Computed values

Within DFT (LDA), rhombohedral KScO2 (R-3m, #166) ([1-100] axis strained uniaxially by -1.5%) is found to have a computed smallest direct gap of 3.973 eV. orthorhombic Mg5Cd3S8 (P222, #16) was studied in WC, where its computed smallest direct gap equals 2.400 eV. monoclinic Ga4Al2P5As (Cm, #8) ((001) in-plane biaxial strain of +2%, no out-of-plane cell relaxation) was studied in GW (G0W0@PBE), where its computed smallest direct gap equals 1.972 eV. Rb3NbO8 (I-42m) (-1.5% biaxial strain in the (100) plane) was studied in revTPSS, where its computed smallest direct gap equals 3.153 eV.